First-principles data

Calculations on a Te_I center (site 2 of 8) in 8H-cadmium(II) iodide (P3m1) (1/24 substitution) with DFT (r2SCAN) yield a theoretical widest DOS gap near the Fermi level E_F of 1.700 eV and a theoretical HOMO-LUMO gap of 0.415 eV. In experiments on undoped CdI2 (phase not stated), the band gap is 3.5 eV.
With DFT (r2SCAN), we obtain for a V_K⁰ center (site 1 of 2) in Fischer's salt (CoK3N6O12) (44-atom simulation cell) a theoretical widest DOS gap near the Fermi level E_F of 2.658 eV and a theoretical HOMO-LUMO gap of 0.000 eV.
With HSEsol, we obtain for GaInO3 II a theoretical widest DOS gap near the Fermi level E_F of 3.410 eV and a theoretical HOMO-LUMO gap of 3.410 eV. In the lab, GaInO3 (β-Ga2O3 type, C2/m) shows a band gap of 3.3 eV (approximate).
With r²SCAN50, we obtain for a Sb_S center in trigonal Ba2SH2 (P-3m1) (1/6 substitution) (remark: doubtful) a theoretical widest DOS gap near the Fermi level E_F of 3.259 eV and a theoretical HOMO-LUMO gap of 3.259 eV.